Task: estimate the r2SCAN with HSE06's shift result for Ge–As–Sb–Se glass (18 at.% Ge, 8 at.% As, 12 at.% Sb and 62 at.% Se) (remark: a learned potential made the glass).
Answer: index of refraction (n) for 1550 nm light 2.682

Q: What does r2SCAN+rVV10 give for SiYOx glass (Si:Y = 68:32) (remark: a learned potential made the glass)?
A: The mass density (ρ) is 3.313 g/cm³, the Young's modulus of elasticity is 79.9 GPa, the ⟨CN_cation⟩ is 4.76, the mean bond distance is 1.919 Å and the energy of formation ΔEf is -3.24 eV per atom.